DFT (r2SCAN) predicts that the (151) face of TiCo₅ (space group Cmmm, No. 65) has a specific surface energy of 2.6 J m⁻². r2SCAN+rVV10 predicts that the (121) face of LuAP (LuAlO₃) has a specific surface energy of 2.0 J m⁻². DFT (r2SCAN) gives the (10-10) surface of BaBAsO5 (space group P3121) a specific surface energy of 0.5 J m⁻². r2SCAN+rVV10 gives the (001) surface of BaTl8 (space group I4/mmm) a specific surface energy of 0.5 J m⁻². DFT (r2SCAN) gives the (211) face of Ba₃Bi₄O₁₂ (space group Im3̄m, No. 229) a specific surface energy of 0.8 J m⁻². DFT (r2SCAN) predicts that the (001) face of In₁₈VMo₂O₃₆ (space group P1, No. 1) has a specific surface energy of 0.7 J m⁻². DFT (r2SCAN) predicts that the (211) face of MgCu2-type YNi₂ (NSP calculation) has a specific surface energy of 1.7 J m⁻². DFT (r2SCAN) predicts that the (111) face of Zr₅N₂ (space group C2/c, No. 15) has a specific surface energy of 2.1 J m⁻². r2SCAN+U+rVV10 gives the (021) surface of La4PtO8 (space group Cmmm) (remark: perhaps lowered by a distortion) a specific surface energy of 1.0 J m⁻². DFT (r2SCAN) predicts that the (102) face of Ga₁₆Al₁₅BAs₃₂ (space group I4̄2m, No. 121) has a specific surface energy of 1.0 J m⁻². DFT (r2SCAN) predicts that the (213̄0) face of Ni₂Sn (space group P6₃/mmc, No. 194) (NSP calculation) has a specific surface energy of 1.3 J m⁻². DFT (r2SCAN) predicts that the (201) face of Nb₃B₂ (space group P4/mbm, No. 127) has a specific surface energy of 3.0 J m⁻². DFT (r2SCAN) predicts that the (001) surface of NbWMo (space group Fmm2) has a specific surface energy of 2.8 J m⁻². DFT (r2SCAN) gives the (100) face of HgGa₂O₄ (space group Fd3̄m, No. 227) a specific surface energy of 0.8 J m⁻². r2SCAN+rVV10 gives the (001) surface of RuSb (space group Pnma) a specific surface energy of 1.8 J m⁻². DFT (r2SCAN) gives the (101) face of TaPd₁₂In₃ (space group I4/mmm, No. 139) a specific surface energy of 1.5 J m⁻². DFT (r2SCAN) gives the (100) face of LiCu₁₅Cd₈Si₈Se₂₄S₈ (space group P1, No. 1) a specific surface energy of 0.5 J m⁻². DFT (r2SCAN) predicts that the (103) face of HfNi₂ (space group I4/mmm, No. 139) (NSP calculation) has a specific surface energy of 2.1 J m⁻². DFT (r2SCAN) gives the (100) face of Al₅Sb₃Te₃ (space group Pmm2, No. 25) a specific surface energy of 0.5 J m⁻². DFT (r2SCAN) gives the (111) face of σ-Nb₂Al a specific surface energy of 2.4 J m⁻². DFT (r2SCAN) gives the (101) surface of NdAg6Zn6 (space group Immm) a specific surface energy of 1.1 J m⁻². DFT (r2SCAN) gives the (331) face of Pt₂ZnAl (space group Fm3̄m, No. 225) a specific surface energy of 1.3 J m⁻². r2SCAN+rVV10 gives the (111̄) face of Hg₆Si₂O₇ (space group C2/m, No. 12) a specific surface energy of 0.6 J m⁻². r2SCAN+rVV10 predicts that the (110) face of GdMn₃V₄O₁₂ (space group Im3̄, No. 204) has a specific surface energy of 1.7 J m⁻². DFT (r2SCAN) gives the (103) face of ZrNb₂C₃ (space group Immm, No. 71) a specific surface energy of 1.6 J m⁻². DFT (r2SCAN) gives the (001) face of Hf₃BTe₃ (space group P2₁/m, No. 11) a specific surface energy of 0.1 J m⁻². DFT (r2SCAN) predicts that the (110) face of Pb₁₆Zr₁₂Ti₃RuO₄₈ (space group P1, No. 1) (remark: perhaps lowered by a distortion) has a specific surface energy of 1.1 J m⁻². DFT (r2SCAN) gives the (100) surface of Sc5ZrC4 (space group C2/m) a specific surface energy of 1.1 J m⁻². DFT (r2SCAN) predicts that the (221̄) face of Rb₃BAs₂ (space group C2/c, No. 15) has a specific surface energy of 0.2 J m⁻². r2SCAN+D4 predicts that the (103̄) face of TiTe₃ (space group P2₁/m, No. 11) (remark: perhaps lowered by a distortion) has a specific surface energy of 0.2 J m⁻². r2SCAN+rVV10 predicts that the (112) face of Hg₅Ga₂Se₈ (space group I4̄m2, No. 119) (remark: perhaps lowered by a distortion) has a specific surface energy of 0.4 J m⁻². r2SCAN+rVV10 predicts that the (102) surface of BaMn2O4 (space group P21/c) has a specific surface energy of 0.6 J m⁻².